Within DFT (r2SCAN), a neutral Se vacancy (next to 3 As) in a sheet of BiAsSe3 (45-atom cell) is found to have a theoretical largest gap near EF of 1.012 eV and a theoretical E_gap (HOMO-LUMO) of 0.000 eV.
P substituting for Se in Ba4SeTe3 [Cmmm] (1 in 4) was studied in DFT-PBEsol (remark: doubtful: the k-mesh, or the interpolation on it, may be too coarse), where its theoretical largest gap near EF equals 1.208 eV and its theoretical E_gap (HOMO-LUMO) equals 0.000 eV.
Within DSH, a neutral antimony-site vacancy (V_Sb) in Sr2LaSbO6 [P21/c] (40-atom supercell) is found to have a theoretical largest gap near EF of 1.817 eV, a theoretical E_gap (HOMO-LUMO) of 0.000 eV, a cell spin magnetic moment of 5 Bohr magnetons and a maximum spin magnetic moment on a single atom of 0.884 Bohr magnetons.
Within rVV10, sulfur on the bromine site (S_Br) (next to 2 Mg and 1 Ni) in magnesium nickel bromide Mg2NiBr6 [C2/m] (1/18 substitution) is found to have a theoretical largest gap near EF of 2.117 eV and a theoretical E_gap (HOMO-LUMO) of 0.515 eV.
Within GW (G0W0 from r2SCAN), Br substituting for O in 2H-BaNiO3 [P63/mmc] (5.56% Br) (remark: doubtful) is found to have a theoretical largest gap near EF of 0.876 eV.
Within r2SCAN+D3(BJ), a neutral oxygen interstitial defect (O_i) in cadmium zinc sulfide Cd3ZnS4 [Amm2] (32-atom supercell) is found to have a theoretical largest gap near EF of 1.683 eV and a theoretical E_gap (HOMO-LUMO) of 1.683 eV.
Within DFT (r2SCAN), a neutral Ga-on-Al antisite in Ga2AlAs3 [P21] (72-atom cell) is found to have a theoretical largest gap near EF of 1.419 eV and a theoretical E_gap (HOMO-LUMO) of 1.419 eV.
A neutral barium-site vacancy (V_Ba) in potassium barium mercury antimonide KBaHgSb [F-43m] (32-atom supercell) was studied in r2SCAN+SOC, where its theoretical largest gap near EF equals 0.389 eV and its theoretical E_gap (HOMO-LUMO) equals 0.000 eV.